DFT results

* Hf₃C₂P in #194: DFT-r2SCAN unscreened Drude plasma frequency ħω_p 4.26 eV, smallest principal value of unscreened ħω_p 1.78 eV, lowest plasmon energy ħω_pl 20.43 eV, solar absorptance α_s (opaque) 50 %, visible transmittance T_vis at a film thickness of 10 nm 20 %, width of the hyperbolic region 0.66 eV
* MoPt2 in Cmcm: DFT-r2SCAN unscreened Drude plasma frequency ħω_p 5.41 eV, smallest principal value of unscreened ħω_p 4.02 eV, solar absorptance α_s (opaque) 36 %, visible transmittance T_vis at a film thickness of 10 nm 12 %, width of the hyperbolic region 0.00 eV, average interband dielectric loss factor ε″ over the 800–2500 nm band 42
* BaPdBi in #194: r2SCAN+rVV10 unscreened Drude plasma frequency ħω_p 3.96 eV, smallest principal value of unscreened ħω_p 1.06 eV, lowest plasmon energy ħω_pl 2.73 eV, above-plasmon transparency window width 0.00 eV, −ε_1/ε_2 at 633 nm 0.06, solar absorptance α_s (opaque) 51 %
* Pt₂CuGe in #69: DFT-r2SCAN unscreened Drude plasma frequency ħω_p 4.91 eV, smallest principal value of unscreened ħω_p 4.37 eV, lowest plasmon energy ħω_pl 17.20 eV, solar absorptance α_s (opaque) 42 %, visible transmittance T_vis at a film thickness of 10 nm 22 %, width of the hyperbolic region 0.00 eV